Crystal & Space group & Method & Reflectance (450 nm) [%] & Reflectance (550 nm) [%] & Reflectance (633 nm) [%] & Reflectance (650 nm) [%] \\
\hline
Bi$_{2}$IrMg$_{8}$ & C2/m & r²SCAN & 64 & 61 & 56 & 55 \\
ZrCoNiSn & F-43m & r²SCAN & 46 & 43 & 44 & 45 \\